Simulation summary

LDA run on Sc3H2FBr3I3 (Cm, No. 8) (remark: doubtful: it includes the strain energy of another functional's geometry) finished: energy of mixing from ScHBrI and ScFBrI in the R3m structure = 0.154 meV/atom